{"compound": "AgAu2Zn", "system": "film with its surfaces parallel to the (110) planes, about 10 Å thick, with Cd for the outermost Ag", "method": "DFT (PBEsol)", "nearest-neighbor distance averaged over all atoms [Å]": 2.703, "z_max − z_min of the atomic positions [Å]": 8.810, "first-neighbor distance from a substitutional site to the film's host atoms [Å]": 2.942}
{"compound": "Ga3Ir2RhZr3", "space_group": "P-62m, No. 189", "system": "(10-10) face, 12.4 Å film", "method": "hybrid DFT (HSE06)", "vacuum work function [eV]": 4.2}
{"compound": "Cu2MoSe4", "space_group": "I-42m, No. 121", "system": "vanadium atom occupying a Mo lattice site, 1 in 5", "method": "r2SCAN+rVV10", "energy of substitution [eV]": -0.5}
{"compound": "Ag2GeTe3", "space_group": "Cc, No. 9", "system": "(010) face, 20.0 Å film", "method": "DFT (r2SCAN)", "specific surface energy [J/m²]": 0.3}